Calculations on elpasolite K$_{2}$NaScF$_{6}$ with r2SCAN meta-GGA (remark: has imaginary modes; without LO-TO splitting) yield a highest phonon wavenumber at q = 0 (without LO–TO splitting) of 540 cm-1.